Calculated properties

| crystal | space group | method | result |
|---|---|---|---|
| CuIrSr₂ | R3m | r2SCAN+rVV10 | 4d-projected local density of states at the Fermi level per eV per strontium atom 0.30; 5d-projected local density of states at the Fermi level per eV per iridium atom 0.71; 3d-projected local density of states at the Fermi level per eV per copper atom 0.38 |
| AgTlI₃ | P2₁/m | r2SCAN+rVV10 | 6s-projected local density of states at the Fermi level per eV per thallium atom 0.017; 6p-projected local density of states at the Fermi level per eV per thallium atom 0.037; 4d-projected local density of states at the Fermi level per eV per silver atom 0.24; 5p-projected local density of states at the Fermi level per eV per iodine atom 0.57 |
| GaCo₄Mn₃ | I4/mmm | r2SCAN | 3d-projected local density of states at the Fermi level per eV per manganese atom 0.63; 3d-projected local density of states at the Fermi level per eV per cobalt atom 0.63; 4s-projected local density of states at the Fermi level per eV per gallium atom 0.029; 4p-projected local density of states at the Fermi level per eV per gallium atom 0.15 |
| Ru₂VHf | Fm3̄m | r2SCAN | 5d-projected local density of states at the Fermi level per eV per hafnium atom 0.16; 3d-projected local density of states at the Fermi level per eV per vanadium atom 0.81; 4d-projected local density of states at the Fermi level per eV per ruthenium atom 0.31 |